We ran r2SCAN+rVV10 on the reaction Si-N + NH3 → Si-NH2 + H-N of one molecule with one Si-N bond in Si₂N₂O in the amorphous state (at one 1.72 Å bond picked as typical, with the attacked Si bonded to 4 N, and the leaving N to 3 Si at angles of 118° and 128° to the bond) (remark: a learned potential made the glass; the attacked bond doesn't fully break) and found that its calculated gap of the cell at Γ (at the transition state) is 3.49 eV and its calculated gap of the cell at Γ (in the product) is 3.48 eV.
We ran PBE0-D3(BJ) on r2SCAN+rVV10 geometries on the reaction Ti-O + NH3 → Ti-NH2 + H-O of one molecule with one Ti-O bond in TiO₂ in the amorphous state (at one 2.02 Å bond picked as typical, with the attacked Ti bonded to 6 O, and the leaving O to 3 Ti at angles of 109° and 129° to the bond) (remark: a learned potential made the glass) and found that its calculated gap of the cell at Γ (before the molecule comes) is 4.96 eV and its calculated gap of the cell at Γ (with the molecule beside it, before it reacts) is 4.87 eV.
We ran PBE0-D3(BJ) on r2SCAN+rVV10 geometries on the reaction Hf-O + NH3 → Hf-NH2 + H-O of one molecule with one Hf-O bond in HfO₂ in the amorphous state (at one 2.2 Å bond picked as typical, with the attacked Hf bonded to 6 O, and the leaving O to 4 Hf at angles of 99°, 102° and 105° to the bond) (remark: a learned potential made the glass; the attacked bond doesn't fully break) and found that its calculated gap of the cell at Γ (at the transition state) is 5.17 eV and its calculated gap of the cell at Γ (in the product) is 6.08 eV.
When the reaction B-N + H2 → B-H + H-N of one molecule with one B-N bond in Si₂₈B₂₄N₅₄C₈H₁₀ model of amorphous SiBCN with 8 at.% hydrogen (at one 1.46 Å bond picked as typical, with the attacked B bonded to 2 N and 1 C, and the leaving N to 2 B and 1 Si at angles of 113° and 137° to the bond) is calculated with PBE0-D3(BJ) on r2SCAN+rVV10 geometries (remark: the glass is a bond-switching model; this glass's gap and easiest reactions may be those of defects), the calculated gap of the cell at Γ (before the molecule comes) is 4.30 eV, the calculated gap of the cell at Γ (with the molecule beside it, before it reacts) is 4.29 eV, the calculated gap of the cell at Γ (at the transition state) is 4.27 eV and the calculated gap of the cell at Γ (in the product) is 4.31 eV.
We ran PBE0-D3(BJ) on r2SCAN+rVV10 geometries on the reaction P-O + HCl → P-Cl + H-O of one molecule with one P-O bond in phosphorus-doped oxide (PSG) with 1 P per 8 Si (Si₃₂P₄O₇₄ cell) (at one 1.56 Å bond picked as typical, with the attacked P bonded to 4 O, and the leaving O to 1 P and 1 Si at an angle of 144° to the bond) (remark: the glass is a bond-switching model) and found that its calculated gap of the cell at Γ (before the molecule comes) is 7.93 eV, its calculated gap of the cell at Γ (with the molecule beside it, before it reacts) is 7.38 eV and its calculated gap of the cell at Γ (in the product) is 7.87 eV.
When the reaction Zr-O + H2O → Zr-OH + H-O of one molecule with one Zr-O bond in ZrSiO₄ in the amorphous state (at one 2.07 Å bond picked for a low transition state, with the attacked Zr bonded to 5 O, and the leaving O to 3 Zr at angles of 99° and 155° to the bond) is calculated with PBE0-D3(BJ) on r2SCAN+rVV10 geometries (remark: a learned potential made the glass), the calculated gap of the cell at Γ (before the molecule comes) is 6.17 eV and the calculated gap of the cell at Γ (with the molecule beside it, before it reacts) is 6.20 eV.
When the reaction Si-H + H2S → Si-SH + H2 of one molecule with one Si-H bond in hydrogenated amorphous silicon nitride (SiN:H) with 20% H (modelled as Si44N62H26) (at one 1.47 Å bond picked as typical, with the attacked Si bonded to 1 H and 3 N, and the leaving H to 1 Si) is calculated with PBE0-D3(BJ) on r2SCAN+rVV10 geometries (remark: the glass is a bond-switching model; leaves out any barrier to the bond's final parting), the calculated gap of the cell at Γ (at the transition state) is 5.67 eV.
We ran PBE0-D3(BJ) on r2SCAN+rVV10 geometries on the reaction Si-O + NH3 → Si-NH2 + H-O of one molecule with one Si-O bond in amorphous SiO2 (at one 1.63 Å bond picked as typical, with the attacked Si bonded to 4 O, and the leaving O to 2 Si at an angle of 125° to the bond) (remark: a learned potential made the glass) and found that its calculated gap of the cell at Γ (before the molecule comes) is 8.25 eV, its calculated gap of the cell at Γ (with the molecule beside it, before it reacts) is 6.45 eV, its calculated gap of the cell at Γ (at the transition state) is 6.71 eV and its calculated gap of the cell at Γ (in the product) is 7.87 eV.
When the reaction Si-H + HBr → Si-Br + H2 of one molecule with one Si-H bond in hydrogenated amorphous silicon carbonitride (SiCN:H) with 39% H (modelled as Si36N22C28H54) (at one 1.5 Å bond picked as typical, with the attacked Si bonded to 1 H, 1 N and 2 C, and the leaving H to 1 Si) is calculated with PBE0-D3(BJ) on r2SCAN+rVV10 geometries (remark: the glass is a bond-switching model), the calculated gap of the cell at Γ (before the molecule comes) is 5.49 eV, the calculated gap of the cell at Γ (with the molecule beside it, before it reacts) is 5.53 eV, the calculated gap of the cell at Γ (at the transition state) is 3.69 eV and the calculated gap of the cell at Γ (in the product) is 5.52 eV.
We ran PBE0-D3(BJ) on r2SCAN+rVV10 geometries on the reaction B-N + NH3 → B-NH2 + H-N of one molecule with one B-N bond in sp²-bonded a-BN (at one 1.51 Å bond picked for a low transition state and for a low product, with the attacked B bonded to 3 N, and the leaving N to 3 B at angles of 105° and 135° to the bond) (remark: the glass is a bond-switching model; the molecule is no longer intact at the start) and found that its calculated gap of the cell at Γ (with the molecule beside it, before it reacts) is 4.13 eV.
We ran PBE0-D3(BJ) on r2SCAN+rVV10 geometries on the reaction Si-F + HF → Si-F + HF of one molecule with one Si-F bond in fluorosilicate glass (SiOF) with 7 atomic percent fluorine (model composition Si₃₆F₈O₆₈) (at one 1.58 Å bond picked for a low transition state, with the attacked Si bonded to F at 1.58, O at 1.60, O at 1.61 and O at 1.61 Å, and the leaving F to Si at 1.58 Å, the 2nd of 2 such) (remark: the glass is a bond-switching model) and found that its calculated gap of the cell at Γ (before the molecule comes) is 8.47 eV, its calculated gap of the cell at Γ (with the molecule beside it, before it reacts) is 8.43 eV, its calculated gap of the cell at Γ (at the transition state) is 8.45 eV and its calculated gap of the cell at Γ (in the product) is 8.47 eV.
When the reaction Si-C + HF → Si-F + H-C of one molecule with one Si-C bond in hydrogenated amorphous silicon carbide (SiC:H) with 42% H (modelled as Si40C44H60) (at one 1.92 Å bond picked as typical, with the attacked Si bonded to 4 C, and the leaving C to 2 H and 2 Si at angles of 103°, 109° and 120° to the bond) is calculated with r2SCAN+rVV10 (remark: the glass is a bond-switching model), the calculated gap of the cell at Γ (before the molecule comes) is 3.07 eV, the calculated gap of the cell at Γ (with the molecule beside it, before it reacts) is 3.01 eV and the calculated gap of the cell at Γ (in the product) is 2.84 eV.